First-principles data

Crystal	Space group	Functional	Remark	Energy relative to the P31m ordering with 67% unlike pairs [meV per atom]
Zn3SiGe2C3S3	P31c	rSCAN	doubtful: it includes the strain energy of another functional's geometry	2.553